PBEsol ΔSCF on r2SCAN+rVV10 geometries run on bare TiN (100) substrate, Cl atom (bonded to Ta, and to Ti of the surface; one of 4 alike) of intact adsorbed TaCl5, at a coverage of 0.86/nm² (remark: not checked against measurements) finished: Cl 2p3/2 XPS chemical shift from Cl in the 2.32 Å Cl–Ta bond of gas-phase TaCl5 (work function of the adsorbate-free surface added) = -3.39 eV
HSE06 ΔSCF on r2SCAN+rVV10 geometries run on clean monoclinic HfO2(-111) slab, Cl atom (bonded to Hf, and to Hf of the surface; one of 2 alike) of intact adsorbed HfCl4, at a coverage of 0.76/nm² (remark: not checked against measurements; partly dissociated, with a bond stretched by over 18%) finished: ΔBE(Cl 2p3/2) vs. Cl bonded to Hf in HfCl4(g) = -2.34 eV
HSE06 ΔSCF on r2SCAN+rVV10 geometries run on amorphous Al2O3 with 7.2 OH per nm², Cl atom (in Cl3Hf; bonded to Hf; Cl-Hf 2.42 Å) of the adsorbed product of the step O-H* + HfCl4 → O-HfCl3* + HCl, coverage 0.90 per nm² (remark: not checked against measurements; one small patch, and a learned potential made the glass; the surface is metastable, as it has a lower form; the product may have lower forms) finished: ΔBE(Cl 2p3/2) vs. Cl bonded to Hf in HfCl4(g) = -2.45 eV
PBEsol ΔSCF on r2SCAN+rVV10 geometries run on NH2- and NH-covered beta-phase Si3N4(0001) (6.0 and 6.0 per nm², respectively), Cl atom (bonded to Zr) of intact adsorbed ZrCl4, at a coverage of 0.67/nm² (remark: not checked against measurements; less sure, as electrons probably drifted into a level that the hole pulls down) finished: ΔBE(Cl 2p3/2) vs. Cl bonded to Zr in ZrCl4(g) = -3.11 eV